{"formula": "TaInO3", "sg": "C2/m, no. 12", "xc": "r2SCAN+rVV10", "cell volume per atom [Å³ per atom]": 16.3}
{"formula": "SnTl2O3", "sg": "Pnma, no. 62", "xc": "r²SCAN", "cell volume per atom [Å³ per atom]": 21.9}
{"formula": "Sm2NiPtO6", "sg": "P21/c", "xc": "r2SCAN+U", "cell volume per atom [Å³ per atom]": 11.9}
{"formula": "TiV3O8", "sg": "P1", "xc": "r2SCAN+U", "cell volume per atom [Å³ per atom]": 11.6}